| crystal | symmetry | case | method | remark | result |
|---|---|---|---|---|---|
| HfN | Fm-3m | isolated [110] nanowire with a diameter of 0.6 nm, made, wire stoichiometry Hf4N4, 8 atoms in the 1D unit cell | PBEsol on rescaled r²SCAN geometries | - | highest atom-resolved magnetic moment 0.46 Bohr magnetons; algebraically smallest magnetic moment on any atom (largest moment defined as positive) -0.39 Bohr magnetons; net magnetic moment per 8-atom cell (sum of atomic moments) 0.47 Bohr magnetons |
| ALD surface step MoF6* + Zn* → MoF5* + ZnF* on Mo(110) with 14.3 nm⁻² of preadsorbed Zn | - | simulation cell of 1.12 nm² in the surface plane | harmonic transition-state theory on RPBE//rev-vdW-DF2 | the barrier may be too low, as DFT didn't follow the whole path; DFT didn't follow the whole path; may be too fast, as any rise to the separated fragments isn't counted | lg(kf/s⁻¹) at 200 °C, site-normalised, unit coverages 5.6; lg(kf/s⁻¹) at 300 °C, site-normalised, unit coverages 6.7; lg(kf/s⁻¹) at 400 °C, site-normalised, unit coverages 7.4 |